Si-for-Cu substitution in amorphous Cu₅₀Zr₅₀, averaged over sites by PBEsol on r2SCAN geometries (remark: the same calculation in r2SCAN missed its lab check; a learned potential made the glass; only 1 site gave a value; sites were chosen for an easy hop of the host's atom) => difference in vacancy-mediated diffusion activation energy from Cu self-diffusion, taken as barrier difference less vacancy binding energy 0.06 eV
Bi-for-Cu substitution in amorphous Cu₅₀Ta₅₀, averaged over sites by PBEsol on r2SCAN geometries (remark: the same calculation in r2SCAN missed its lab check; a learned potential made the glass; only 1 site gave a value; sites were chosen for an easy hop of the host's atom) => difference in vacancy-mediated diffusion activation energy from Cu self-diffusion, taken as barrier difference less vacancy binding energy -0.36 eV
Ge-for-Cu substitution in amorphous Cu₅₀Zr₅₀, averaged over sites by PBEsol on r2SCAN geometries (remark: the same calculation in r2SCAN missed its lab check; a learned potential made the glass; some hops end in hardly any well; only 2 sites gave a value; sites were chosen for an easy hop of the host's atom) => difference in vacancy-mediated diffusion activation energy from Cu self-diffusion, taken as barrier difference less vacancy binding energy -0.17 eV